At the r2SCAN+rVV10 level, tetragonal NaGa<sub>2</sub>Br<sub>3</sub> [I4/mmm, tetragonal] shows an electrons per atom (filled shells, Ga 4s) of 1.9, a band centre from the valence band top (filled shells, Ga 4s) of -3.63 eV, an electrons per atom (filled shells, Ga 4p) of 1.0, an electrons per atom (filled shells, Br 4p) of 5.4 and a band centre from the valence band top (filled shells, Br 4p) of -3.05 eV. According to r2SCAN+rVV10, monoclinic K<sub>3</sub>Cu<sub>3</sub>Ta<sub>2</sub>S<sub>8</sub> [C2/c, monoclinic] has an electrons per atom (filled shells, K 3p) of 6.0, a band centre from the valence band top (filled shells, K 3p) of -13.58 eV, an electrons per atom (filled shells, Cu 3d) of 9.7, a band centre from the valence band top (filled shells, Cu 3d) of -1.94 eV, an electrons per atom (filled shells, Ta 5d) of 3.8 and an electrons per atom (filled shells, S 3p) of 4.7. At the r2SCAN+rVV10 level, monoclinic Ba<sub>2</sub>Sn<sub>2</sub>As<sub>2</sub>P [C2/m, monoclinic] shows an electrons per atom (filled shells, Ba 5p) of 6.0, a band centre from the Fermi level (filled shells, Ba 5p) of -13.40 eV, an electrons per atom (filled shells, Sn 5s) of 1.5, a band centre from the Fermi level (filled shells, Sn 5s) of -7.08 eV, an electrons per atom (filled shells, Sn 5p) of 2.4 and an electrons per atom (filled shells, As 4s) of 1.7. According to r2SCAN+rVV10, rhombohedral Sr<sub>2</sub>PtAl [R3m, rhombohedral] has an electrons per atom (filled shells, Pt 5d) of 9.3, a band centre from the Fermi level (filled shells, Pt 5d) of -3.57 eV, an electrons per atom (filled shells, Al 3p) of 2.5 and a band centre from the Fermi level (filled shells, Al 3p) of -2.59 eV.